Task: estimate the HSEsol result for Ru2FePd5 (I4/mmm) (remark: not the ground state).
Answer: D(E) averaged from about 0.2 eV below to about 0.2 eV above E_F 0.453 states/eV per atom, degree of spin polarisation around E_F -46.06 % and largest atomic spin magnetic moment 3.797 Bohr magnetons